Zn-site-doped InGaZnO4 (R3m, Si/(Si + Zn) = 4 at.%, N_Si = 4.9×10²⁰ cm⁻³), crystal with Ga and Zn in separate layers, periodic array of neutral dopants, at the undoped r2SCAN lattice, site symmetry m by r²SCAN (remark: not checked against measurements) => mean nearest-neighbor distance of Si 1.664 Å, shortest nearest-neighbor distance of Si 1.662 Å, longest nearest-neighbor distance of Si 1.670 Å, displacement of Si from the lattice site 0.12 Å, mean nearest-neighbor distance of the replaced atom in the undoped host 1.987 Å, mean linear lattice strain if the cell were freed 0.093 %
HfZrO4 in Pc, Al on Hf's site next to Al on Zr's site, polar orthorhombic phase, Hf and Zr in alternate (001) planes, charge -1, spin 1/2, about C1 symmetry, nucleus: Zr with 7 O at 2.01 to 2.40 Å, 2.4 Å from the atom with the most spin by PBEsol on HSE06 geometries (remark: this charge is never the stable one; the isotropic part is numerically unsure by about 3 MHz; the isotropic part lacks core polarization) => isotropic ⁹¹Zr hyperfine coupling a 4.05 MHz
non-crystalline MgSiO3, reaction Mg-O + H2 → Mg-H + H-O of one molecule with one Mg-O bond, at one 2.02 Å bond picked for a low product, with the attacked Mg bonded to 5 O, and the leaving O to 1 Si and 2 Mg at angles of 91° and 137° to the bond by rev-vdW-DF2 on r2SCAN+rVV10 geometries (remark: barely checked against measurements; a learned potential made the glass; other bonds change too; probably about 0.2 eV too low, to judge by coupled cluster on molecules; the search is unsure in glasses with a metal; counted from a lower form of the glass) => transition-state energy (relative to the free gas and the empty glass) 2.13 eV
hafnium adatom on tungsten (211) by r2SCAN+rVV10 (remark: this method missed its lab check on barriers; the program warned about an electronic state; the slab's magnetism may be an artefact) => hopping diffusion barrier in the easiest direction 0.607 eV, hopping diffusion barrier in the second easiest direction 2.920 eV, barrier for exchange with a surface atom 2.342 eV
amorphous 1:1:2 indium-gallium-zinc oxide, O atom (bonded to 1 In and 3 Zn; 3.13 Å from the defect) at interstitial H (charge -1; as a hydroxyl; nearest metals Zn at 2.5 Å, Zn at 2.6 Å, Zn at 2.6 Å, Zn at 2.6 Å and In at 2.7 Å) by r²SCAN (remark: not checked against measurements; a learned potential made the glass; it may ionize in a larger cell; metals trap two of the electrons, and in HSE06 such forms are almost never as stable as charge +1; includes a lasting rearrangement of the glass; without the cell's charged background, about 0.2 eV higher per unit of positive charge; with the core hole its sign may differ) => initial-state O 1s binding-energy shift (relative to its element's mean in the defect-free film) 0.18 eV, initial-state O 1s binding-energy shift (relative to the same atom without the defect) 0.30 eV
rupture of the Si–N linkage upon H2PO4⁻ attack on Si(NH2)2F–N(SiH3)2 (a molecular model of silicon nitride) in aqueous media, 3 further explicit waters, etchant at 1 mol/L, associative path by ωB97M-V/C-PCM//B3LYP-D4 (remark: this method missed its lab check; probably overstates the barrier, as another protonated group would leave first; ωB97M-V's Si-N barriers are far below those from measured etch rates) => Gibbs energy barrier at 25 °C (largest rise from the reactants or any minimum reached first) 62.6 kJ/mol, log10 of the Eyring rate per bond in s⁻¹ (25 °C, 1 mol/L of etchant) 1.8
beta-Ga2O3 in C2/m, Pd on Ga's site, charge -1, spin 1, on the Ga site with 6 O at a mean 2.00 Å, about Cs symmetry, nucleus: Ga with 4 O at 1.84 Å, 3.29 Å from the atom with the most spin by HSE (remark: the isotropic part lacks core polarization) => principal ⁶⁹Ga hyperfine value (smallest in size) -3.77 MHz, principal ⁶⁹Ga hyperfine value (middle in size) -4.03 MHz, principal ⁶⁹Ga hyperfine value (largest in size) -4.83 MHz
amorphous 2:3:1 indium-gallium-zinc oxide, O atom (of a hydroxyl; neighbours Ga at 1.95 Å (which has 5 O), In at 2.18 Å (6 O), In at 2.51 Å (5 O); H at 0.982 Å; 0.98 Å from the defect) at interstitial H (charge -1; as a hydroxyl; nearest metals Ga at 2.5 Å, In at 2.6 Å, In at 2.7 Å, In at 3.0 Å and In at 3.2 Å) by LAK ΔSCF on r2SCAN geometries (remark: a learned potential made the glass; it may ionize in a larger cell; metals trap two of the electrons, and in HSE06 such forms are almost never as stable as charge +1; without the cell's charged background, about 0.2 eV higher per unit of positive charge) => core-level O 1s binding-energy shift (relative to its element's mean in the defect-free film) 1.56 eV
hexagonal TaSi2 in P6222, #180, interstitial In (In_i) diffusion by RPBE on r2SCAN geometries (remark: not checked against measurements) => migration barrier (along [001]) 1.93 eV, migration barrier (in all three dimensions) 2.22 eV, solution energy at the highest saddle (against bulk In) 7.69 eV
InAl3As4 in P-43m, K on Al's site, an ordered alloy by r2SCAN with HSE06 band edges (remark: a further charge may be stable) => highest stable charge 0.00 e, lowest stable charge -2 e
amorphous ZrB2 with one added Ga atom, relaxed from the largest voids, mean over sites by r²SCAN (remark: a learned potential made the glass) => Bader charge of Ga (at rest) -0.14 e, Bader volume of Ga (at rest) 14.3 Å³, magnetic moment of Ga (at rest) 0 μB, distance from Ga to its nearest atom (at rest) 2.14 Å
anatase (TiO2)_16 containing 1 substitutional C at Ti positions, stress-free, space group P1, the ideal anatase cell's axes a ≤ b by GGA-PBEsol (remark: not checked against measurements; the cell is polar, so this may be a frozen ferroelectric's response; includes local shifts around the defects) => ionic polarization from formal charges 16.5 μC/cm²
fluorinated (001)-oriented m-HfO2 slab with 7.6 bridge-bonded F atoms per nm², Si atom (in F3Si; bonded to 3 F, and to O of the surface) of reacted SiF4 (split into F3Si (on Hf and O) and F (on Hf)), coverage 0.95 per nm² by PBEsol ΔSCF on r2SCAN+rVV10 geometries (remark: its lab check passed, but had no case like this; one of several forms of this termination; the surface is metastable, as it has a lower form; other products may be lower) => core-level Si 2p3/2 binding energy (from the vacuum level of the adsorbate-free surface, calibrated to one measured line) 110.00 eV
gas-phase dissociative ionization e⁻ + La(NH2)(NMe2)2 → La(NH2)(NMe2) + NMe2⁺ (rearranged) + 2 e⁻ by CCSD(T)//ωB97X-D3(BJ) (remark: not checked against measurements) => thermochemical threshold energy at 0 K 9.22 eV
non-crystalline Y2O3, reaction Y-O + NH3 → Y-NH2 + H-O of one molecule with one Y-O bond, at one 2.19 Å bond picked for a low transition state, with the attacked Y bonded to 6 O, and the leaving O to 3 Y at angles of 113° and 124° to the bond by r2SCAN+rVV10 (remark: a learned potential made the glass; other bonds change too; includes a lasting rearrangement of the glass) => zero-point correction to the energy of the molecule beside the bond before it reacts (relative to the free gas and the empty glass) 0.12 eV
hexagonal Ti3SiC2 in P63/mmc, #194, Sc replacing Ti (Sc_Ti), the lowest of the inequivalent sites by optB86b-vdW on r2SCAN geometries (remark: not checked against measurements) => solution energy (against bulk Sc and bulk Ti) 0.56 eV
silanol-terminated SiO2 (α-cristobalite, (101) face) with 4.9 single ≡Si–OH sites per nm², N atom (in C4H12N2P; bonded to 2 C and P; one of 2 alike) of the adsorbed product of the step O-H* + P(NMe2)3 → O-P(NMe2)2* + HNMe2, coverage 0.61 per nm² by PBEsol ΔSCF on r2SCAN+rVV10 geometries (remark: its lab check passed, but had no case like this; the product may have lower forms) => core-level N 1s binding energy (from the vacuum level of the adsorbate-free surface, calibrated to one measured line) 404.81 eV
cubic Al8SbAs7 in F-43m, #216, Fe replacing Al (Fe_Al), an ordered alloy, on the 16e site with 3 As + 1 Sb neighbours at a mean 2.49 Å by DD-RSH-CAM (remark: a further charge may be stable; this method missed its lab check) => highest stable charge 0.00 e, lowest stable charge -1 e
gas-phase silylation Cu(dmap)2 + SiH2Cl2 → Cu(SiHCl2)(dmap) + Hdmap, Hdmap: 1-dimethylamino-2-propanol, dmap: 1-dimethylamino-2-propoxide by ωB97M-V//ωB97X-D3(BJ) (remark: not checked against measurements) => transition-state enthalpy at 298 K (relative to the separated reactants, doublet path, step 2 of 2) 47.4 kJ/mol
amorphous indium gallium oxide (In:Ga = 2:1 in atomic ratio) with interstitial oxygen, mean over sites by r²SCAN (remark: a learned potential made the glass; not checked against measurements; it may sooner change its charge at some sites; a lower hop is often missed) => lowest single-hop barrier (charge -2, the spare oxide ion moves on) 0.74 eV
C on O's site with added H near the interface of amorphous SiO2 on β-Ga2O3(-201), 3.2 Å into the β-Ga2O3 from interface 1 by HISS (remark: one site in one model; includes a wider rearrangement of the stack; an unsure charge correction; the passivant doesn't stay bonded at the defect; its depth differs with its charge; not checked against measurements) => binding energy (positive if bound) relative to a free H atom (charge +5 before and after) 4.90 eV, binding energy (positive if bound) relative to a free H atom (Fermi level at mid-gap of β-Ga2O3) 5.79 eV
TaB2 in P6/mmm, Ca migration by the vacancy mechanism, on Ta's site, paired with a vacancy of Ta by PBEsol on r2SCAN geometries (remark: the same calculation in r2SCAN missed its lab check) => activation energy of diffusion at a fixed vacancy concentration 6.73 eV
MeOH adsorbed on TiN(111), with a full layer of F in the places of the next N, coverage 1.08 per nm², intact by r2SCAN+rVV10 (remark: an idealized termination) => shortest nonbonded distance from adsorbate O to surface Ti 3.37 Å, largest change in C-O bond length on adsorption 0.002 Å, largest change in O-H bond length on adsorption 0.001 Å, largest change in C-H bond length on adsorption 0.001 Å
gas-phase silylation Ni(Me-amd)2 + SiH4 → Ni(Me-amd)(SiH3) + HMe-amd, HMe-amd: N,N'-dimethylacetamidine, Me-amd: N,N'-dimethylacetamidinate by ωB97M-V//ωB97X-D3(BJ) (remark: not checked against measurements) => reaction enthalpy at 298 K 111.6 kJ/mol, Gibbs energy of reaction at 100 °C and 1 bar 81.6 kJ/mol, Gibbs energy of reaction at 200 °C and 1 bar 72.6 kJ/mol, Gibbs energy of reaction at 300 °C and 1 bar 63.3 kJ/mol, Gibbs energy of reaction at 400 °C and 1 bar 53.8 kJ/mol